Computed values

compound; symmetry; system; method; result; measured
RaSmCdPSe2; Cmcm; -; r2SCAN+rVV10, harmonic; "r2SCAN wavenumber of the lowest Γ-point optical phonon (negative when imaginary) 47 1/cm; maximum Γ-point phonon frequency ω_max (r²SCAN, no non-analytic term correction) 305 1/cm; DFT (r2SCAN) frequency of the lowest-lying period-doubling lattice mode (imaginary taken as negative) 26 1/cm; frequency of the most unstable phonon mode from r2SCAN (negative, or 0 if all modes are stable) 0 1/cm; maximum phonon frequency (r2SCAN) 326 1/cm; mode-averaged phonon frequency ω_avg from the r2SCAN meta-GGA 130 1/cm"; -
rock salt SrO; Fm3̄m, #225; -; r2SCAN+rVV10; "calculated density 5.07 g/cm³; cohesive energy 5.44 eV atom⁻¹"; density = 4.9 g/cm³, cohesive energy = 1002 kJ/mol (atomization energy of the solid, per formula unit)
hexagonal Mo₃Au₂N₂; P6₃/mmc, #194; -; r2SCAN; net magnetic moment μ 0.0 μB per atom; -
VSb2I2; P-3m1; (01-13) surface; r2SCAN+D3; specific surface energy 0.5 J/m^2; -